DFT results

crystal & space group & theory & result \\
\hline
C10H9F3N2O & P21 & r²SCAN+rVV10 & electron effective mass at 3° from the a axis 2.8 m_e; electron effective mass along b 13 m_e; conduction-band effective mass at 3° from the normal to the (001) plane 23 m_e \\
Ca2 Rh1 Si3 & Fmmm, No. 69 & r2SCAN & imaginary part of the dielectric constant due to interband transitions at 0.5 eV 49; imaginary part of the dielectric constant due to interband transitions at 0.75 eV 45; imaginary part of the dielectric constant due to interband transitions at 1 eV 23; imaginary part of the dielectric constant due to interband transitions at 1.25 eV 12; imaginary part of the dielectric constant due to interband transitions at 1.5 eV 10; imaginary part of the dielectric constant due to interband transitions at 2 eV 11 \\
F6 Fe3 O8 P3 Rb1 & C2/c, No. 15 & r²SCAN+U shifted to the HSE06 gap & RI at 589 nm (23° from the c axis) 1.56; real part of the refractive index at 589 nm with the electric field 36° off the a axis 1.57; index of refraction for b-polarized light (589 nm) 1.58 \\
Ni2 O7 P1 V1 & Cm, No. 8 & r²SCAN+U & bulk elastic modulus 136 GPa \\
TiMnGe & Pnma & r2SCAN & average volume per atom 15.1 Å³ per atom \\
C$_{11}$H$_{8}$O$_{3}$ & C2/c, No. 15 & r²SCAN + spin-orbit coupling & energy separation of the spin-split valence bands 0.00 meV; VB spin-splitting coefficient α 0.00 eV Å; conduction-band spin splitting 0.00 meV; spin-splitting coefficient α for conduction electrons 0.00 eV Å \\
Pd4 Pt3 Zn2 & C2/m, No. 12 & r2SCAN & density of states at the Fermi energy including spin-orbit interaction 0.84 per eV per atom \\
Mg4 Rh1 Y1 & Pmma, No. 51 & r2SCAN & plasma frequency 3.69 eV; root mean square (RMS) electron velocity on the Fermi surface 4.44 ×10⁵ m/s; λ × ρ$_{0}$ 17.4 ×10⁻¹⁶ Ω m²; minimum plasma frequency 2.60 eV; plasma frequency along the direction where it is highest 4.31 eV; ρλ product along the best axis 13.2 ×10⁻¹⁶ Ω m² \\